DFT results

[DD-r²SCAN] monoclinic HfO2 (P21/c), Si–vacancy complex (Si(Hf)–V(O)), on the O site with 3 Hf neighbours at a mean 2.08 Å, net spin 1 μB at charge +1 and 0 μB at charge 0, in a metastable form at charge +1 (remark: one charge is never the lowest (negative U); the host also self-traps holes; such values missed their lab check): vertical emission energy for radiative hole capture at charge state 0 = 2.40 eV, vertical absorption energy for exciting a valence band electron to the defect at charge +1 = 5.45 eV
[hybrid DFT (HSE06)] Si, As–Pt complex (As(Si)–Pt(Si)), net spin 0 μB at charge +1 and 1 μB at charge 0 (remark: such energies were too low in their lab check): vertical emission energy for recombination of a conduction band electron with the defect in charge state +1 = 0.42 eV, vertical optical ionization energy, electron to the conduction band, initial charge state 0 = 0.67 eV, vertical emission energy for radiative hole capture at charge state 0 = 0.47 eV, vertical absorption energy for exciting a valence band electron to the defect at charge +1 = 0.72 eV
[HISS] indium phosphide InP, Rh-on-In substitution, net spin 2 μB at charge 0 and 3 μB at charge -1 (remark: the spin is unsure; such values missed their lab check): vertical emission energy for recombination of a conduction band electron with the defect in charge state 0 = 0.74 eV, vertical optical ionization energy, electron to the conduction band, initial charge state -1 = 1.21 eV, vertical emission energy for radiative hole capture at charge state -1 = 0.52 eV, vertical absorption energy for exciting a valence band electron to the defect at charge 0 = 0.99 eV
[DFT (r2SCAN)] α-Al2O3, C–vacancy complex (C(O)–V(O)), net spin 1 μB at charge +3 and 0 μB at charge +2 (remark: it has rearranged away from the named sites; one charge is never the lowest (negative U); such energies were too low in their lab check): vertical emission energy for recombination of a conduction band electron with the defect in charge state +3 = 4.15 eV, vertical absorption energy for exciting a valence band electron to the defect at charge +3 = 3.00 eV
[HISS] monoclinic ZrO2 (P21/c), Pt-on-Zr substitution, net spin 0 μB at charge -2 and 1 μB at charge -3 (remark: one charge is never the lowest (negative U); the host also self-traps holes; such values missed their lab check): vertical emission energy for radiative hole capture at charge state -3 = 4.03 eV
[hybrid DFT (HSE06)] alpha-quartz SiO2 (P3221), F–vacancy complex (F(O)–V(O)), net spin 1 μB at charge 0 and 0 μB at charge -1, in a metastable form at charge -1 (remark: such energies were too low in their lab check): vertical emission energy for recombination of a conduction band electron with the defect in charge state 0 = 0.24 eV, vertical optical ionization energy, electron to the conduction band, initial charge state -1 = 3.15 eV, vertical emission energy for radiative hole capture at charge state -1 = 4.67 eV, vertical absorption energy for exciting a valence band electron to the defect at charge 0 = 7.58 eV
[HISS] 4H-SiC, Fe-on-Si substitution, on the hexagonal site of Si, net spin 4 μB at charge 0 and 5 μB at charge -1 (remark: such values missed their lab check): vertical emission energy for recombination of a conduction band electron with the defect in charge state 0 = 2.35 eV, vertical optical ionization energy, electron to the conduction band, initial charge state -1 = 2.99 eV, vertical emission energy for radiative hole capture at charge state -1 = 0.69 eV, vertical absorption energy for exciting a valence band electron to the defect at charge 0 = 1.33 eV
[DFT (r2SCAN)] aluminum nitride AlN, antisite Al on the N sublattice, net spin 2 μB at charge 0 and 1 μB at charge -1 (remark: such energies were too low in their lab check): vertical emission energy for recombination of a conduction band electron with the defect in charge state 0 = 0.75 eV, vertical optical ionization energy, electron to the conduction band, initial charge state -1 = 2.08 eV, vertical emission energy for radiative hole capture at charge state -1 = 2.82 eV, vertical absorption energy for exciting a valence band electron to the defect at charge 0 = 4.15 eV